Formula & Space group & Method & Calculated bandgap [eV] \\
\hline
NbWSSe3 & P3m1 & HSE06+D3(BJ) & 0.00 \\
CdZn5S3Se3 & P3m1 & HLE17 & 2.22 \\